DFT results

VFe5Al2 (I4/mmm) by r2SCAN with spin–orbit coupling → aluminum orbital moment m_orb for S ∥ c -0.003 μ_B, orbital moment μL of Al for spins parallel to the a axis -0.002 μ_B